At the r²SCAN+rVV10 level, Fr2NaTl3Cl6 (francium sodium thallium chloride) [Amm2, no. 38] shows a hole mass (harmonic mean over directions) of 0.814 m_e.

According to PBEsol+SOC, Ga4S4TeSe [Imm2, no. 44] (remark: doubtful) has a hole mass (harmonic mean over directions) of 2.373 m_e.

According to PBEsol, Cd3ZnTe4 (cadmium zinc telluride) [Pmm2, no. 25] has a hole mass (harmonic mean over directions) of 0.152 m_e, a shear modulus (Hill average) of 16.00 GPa, a Young's modulus (Hill average) of 42.74 GPa, a Poisson's ratio (Hill average) of 0.335 and a longitudinal speed of sound in a polycrystal of 3.326 km/s.

At the r²SCAN+D3(BJ) level, Ga4Te3Se [P3m1, no. 156] shows a hole mass (harmonic mean over directions) of 0.262 m_e.

At the r2SCAN level, dicalcium pyrophosphate [C2/m, no. 12] shows a hole mass (harmonic mean over directions) of 2.536 m_e.

According to PBEsol, Mg2HfZrN4 [P2/m] has a hole mass (harmonic mean over directions) of 0.463 m_e, a shear modulus (Hill average) of 135.0 GPa, a Young's modulus (Hill average) of 327.4 GPa, a Poisson's ratio (Hill average) of 0.213, a longitudinal speed of sound in a polycrystal of 7.306 km/s and a transverse speed of sound in a polycrystal of 4.414 km/s.

According to PBEsol, NaSr2InBr6 [R3] has a hole mass (harmonic mean over directions) of 4.378 m_e, a shear modulus (Hill average) of 5.21 GPa, a Young's modulus (Hill average) of 14.37 GPa, an elastic constant C11 of 27.28 GPa, an elastic constant C12 of 18.15 GPa and an elastic constant C13 of 16.37 GPa.

At the mBEEF level, SrCa2TeSe2 [Cm] shows a hole mass (harmonic mean over directions) of 0.476 m_e.

According to r²SCAN+rVV10, LuGaTe3 (lutetium gallium telluride) [Cmc2_1, no. 36] has a hole mass (harmonic mean over directions) of 0.324 m_e.

At the r²SCAN+rVV10 level, NbS2H [R3m, no. 160] shows a hole mass (harmonic mean over directions) of 0.919 m_e.

At the SCAN+rVV10 level, TeSeO4 [Pmc21] shows a hole mass (harmonic mean over directions) of 1.933 m_e.

According to PBEsol, CdB2GeO6 [R-3, no. 148] (remark: doubtful) has a hole mass (harmonic mean over directions) of 1.645 m_e.

According to PBEsol, Li2Mg2InGaO6 [C2] has a hole mass (harmonic mean over directions) of 1.199 m_e, a shear modulus (Hill average) of 93.01 GPa, a Young's modulus (Hill average) of 228.0 GPa, a highest zone-centre vibration of the computed cell of 591.9 cm⁻¹, an energy of mixing from LiMgInO3 and LiMgGaO3 in the Imm2 structure of 8.677 meV/atom and a Poisson's ratio (Hill average) of 0.226.

At the GFN1-xTB (tight binding) level, BeAg2Br4 (beryllium silver bromide) [I-42m, no. 121] shows a hole mass (harmonic mean over directions) of 1.646 m_e, a shear modulus (Hill average) of 4.16 GPa, a Young's modulus (Hill average) of 11.57 GPa, an elastic constant C11 of 19.10 GPa and an elastic constant C12 of 14.57 GPa.

At the HSEsol level, Cs2RhF5 (cesium rhodium fluoride) [P4/mmm, no. 123] shows a hole mass (harmonic mean over directions) of 6.016 m_e, a shear modulus (Hill average) of 15.30 GPa, a Young's modulus (Hill average) of 38.64 GPa, an elastic constant C11 of 37.04 GPa, an elastic constant C12 of 9.35 GPa and an elastic constant C13 of 14.31 GPa.

At the optPBE-vdW level, BiTeF [P6_3mc, no. 186] shows a hole mass (harmonic mean over directions) of 0.489 m_e.

According to r2SCAN, Sn2Se3S [C2, no. 5] has a hole mass (harmonic mean over directions) of 0.552 m_e, a highest zone-centre vibration of the computed cell of 332.8 cm⁻¹ and an energy of mixing from SnSe2 and SnS2 in the I-42d structure of 1.675 meV/atom.

According to PBEsol, ScAlN2 (scandium aluminum nitride) [R3m, no. 160] (remark: doubtful) has a hole mass (harmonic mean over directions) of 3.173 m_e.

According to r²SCAN+D4, LiLuC2O6 [R-3, no. 148] has a hole mass (harmonic mean over directions) of 2.223 m_e.

At the PBEsol level, Sr4Se3Te [I4/mmm, no. 139] shows a hole mass (harmonic mean over directions) of 0.381 m_e, a shear modulus (Hill average) of 26.87 GPa, a Young's modulus (Hill average) of 66.53 GPa, an elastic constant C11 of 99.54 GPa and an elastic constant C12 of 13.13 GPa.

At the r2SCAN level, Ga2AlBAs4 [P-42m, no. 111] shows a hole mass (harmonic mean over directions) of 0.191 m_e.

According to PBEsol, BaSiSe3 [C2/m] (remark: doubtful) has a hole mass (harmonic mean over directions) of 0.773 m_e.

At the PBEsol+D3(BJ) level, AuGaS2 [P42/m] (remark: doubtful: it relaxed to a cell whose proportions differ from the given one's by over 8%) shows a hole mass (harmonic mean over directions) of 0.591 m_e.

At the PBEsol level, Al3BAs2P2 [Fmm2, no. 42] shows a hole mass (harmonic mean over directions) of 0.281 m_e, a highest zone-centre vibration of the computed cell of 620.2 cm⁻¹, an energy of mixing from B2AsP and Al2AsP in the P-4m2 structure of 97.39 meV/atom, a shear modulus (Hill average) of 53.64 GPa, a Young's modulus (Hill average) of 134.8 GPa and a Poisson's ratio (Hill average) of 0.257.

According to rSCAN, BaSrZr2O6 (barium strontium zirconium oxide) [Imm2, no. 44] (remark: doubtful) has a hole mass (harmonic mean over directions) of 2.389 m_e.

According to r2SCAN, Cs2KAu3Br6 (cesium potassium gold bromide) [C2/m, no. 12] (remark: doubtful) has a hole mass (harmonic mean over directions) of 2.143 m_e.

At the r²SCAN+rVV10 level, Mg2ZnN2 (magnesium zinc nitride) [C2/m, no. 12] (remark: doubtful) shows a hole mass (harmonic mean over directions) of 0.556 m_e.

At the mBEEF level, CsAgZnTe2 (cesium silver zinc telluride) [I-4m2, no. 119] shows a hole mass (harmonic mean over directions) of 0.494 m_e.

According to AM05, Rb2HfCl4Br2 [I4/mmm, no. 139] (remark: doubtful) has a hole mass (harmonic mean over directions) of 1.412 m_e.

At the r²SCAN+D3(BJ)-ATM level, ZnGa2S2Te2 [C2, no. 5] (remark: doubtful) shows a hole mass (harmonic mean over directions) of 0.290 m_e.

According to r2SCAN, Li2MgBr3Cl [Amm2, no. 38] has a hole mass (harmonic mean over directions) of 1.018 m_e, a highest zone-centre vibration of the computed cell of 348.4 cm⁻¹ and an energy of mixing from Li2MgBr4 and Li2MgCl4 in the Cmmm structure of 5.623 meV/atom.

At the vdW-DF2 level, NaTlIn2Cl4 [P2/m] (remark: doubtful) shows a hole mass (harmonic mean over directions) of 0.484 m_e.